First-principles data

the gas-phase dissociative ionization e⁻ + NbCl5(C2H4) → NbCl5⁺ + C2H4 + 2 e⁻ | B2GP-PLYP-D3(BJ)//ωB97X-D3(BJ) (remark: not checked against measurements) | thermodynamic threshold energy at 0 K: 10.45 eV
gas-phase dissociative electron attachment e⁻ + CoCp(CO)(NMe3) → CoCp(CO)⁻ + NMe3 | PBE0-D3(BJ)//ωB97X-D3(BJ) (remark: not checked against measurements; a ground state's spin is unsure) | thermodynamic threshold energy at 0 K: -0.21 eV